Simulation summary

* BN [F4̄3m], Ni(B) center, charge -1, spin 1, about Cs symmetry, nucleus: B with 4 N at 1.50 to 1.59 Å, 2.54 Å from the atom with the most spin, mean of 2 alike: HSE06 hybrid DFT ¹¹B nuclear quadrupole coupling eQV_zz/h -0.60 MHz, quadrupolar asymmetry parameter ηQ 0.58, ∫(ρ↑ − ρ↓) dV over the atom's Voronoi cell 0.007 electrons, integrated s spin density inside the atomic PAW sphere 0.001 electrons, p-projected spin magnetization within the atom's PAW sphere 0.002 electrons
* diamond-cubic Ge [Fd3̄m], B(Ge)–S(Ge) pair, at the measured lattice, charge 0, spin 1/2, about Cs symmetry, nucleus: B with 1 S at 2.01 Å and 3 Ge at 2.13 to 2.18 Å, part of the defect, 4.16 Å from the atom with the most spin: HSE06 hybrid DFT ¹¹B nuclear quadrupole coupling eQV_zz/h 1.13 MHz, quadrupolar asymmetry parameter ηQ 0.10, ∫(ρ↑ − ρ↓) dV over the atom's Voronoi cell 0.013 electrons, p-projected spin magnetization within the atom's PAW sphere 0.004 electrons
* 4H-SiC, B(Si)–Mg(Si) pair, 4H polytype, charge -1, spin 1, on the quasi-cubic site of Si and the quasi-cubic site of Si, about C1 symmetry, nucleus: B with 4 C at 1.67 to 1.78 Å, part of the defect, 1.67 Å from the atom with the most spin: r²SCAN on HSE06 geometries (remark: the ground state is unsure; the sign means little, as η is near 1) ¹¹B nuclear quadrupole coupling eQV_zz/h -0.49 MHz
* wurtzite GaN [P63mc], B on Ga's site next to interstitial Ga, charge 0, spin 1/2, about Cs symmetry, nucleus: B with 1 N at 1.32 Å and 2 Ga at 2.00 to 2.02 Å, part of the defect, 1.32 Å from the atom with the most spin: r²SCAN on HSE06 geometries ¹¹B nuclear quadrupole coupling eQV_zz/h 4.62 MHz, ∫(ρ↑ − ρ↓) dV over the atom's Voronoi cell 0.198 electrons
* sinoite (Si₂N₂O), B(Si)–B(Si) pair, charge -1, spin 1/2, about C1 symmetry, nucleus: B with 1 O at 1.46 Å and 3 N at 1.55 to 1.68 Å, part of the defect, 1.68 Å from the atom with the most spin: HSE06 hybrid DFT ¹¹B nuclear quadrupole coupling eQV_zz/h 0.80 MHz, quadrupolar asymmetry parameter ηQ 0.69, ∫(ρ↑ − ρ↓) dV over the atom's Voronoi cell -0.011 electrons, integrated s spin density inside the atomic PAW sphere -0.004 electrons, p-projected spin magnetization within the atom's PAW sphere -0.013 electrons
* B1 MgO, B(Mg)–Ti(Mg) pair, charge 0, spin 3/2, about C1 symmetry, nucleus: B with 3 O at 1.51 to 1.54 Å and 3 Mg at 2.51 to 2.54 Å, part of the defect, 3.03 Å from the atom with the most spin: r²SCAN on HSE06 geometries (remark: a state with opposed spins is lower; the ground state is unsure) ¹¹B nuclear quadrupole coupling eQV_zz/h -1.54 MHz, ∫(ρ↑ − ρ↓) dV over the atom's Voronoi cell 0.666 electrons